DFT results

[r²SCAN] monoclinic vanadium antimonate (VSbO4) (P2_1/c, no. 14): gap slope with pressure = -2.3 meV/GPa, calculated gap slope with log volume = 0.50 eV, calculated least direct gap slope with log volume = 0.07 eV, log moment slope with log volume = 0.18, hydrostatic bulk modulus = 216 GPa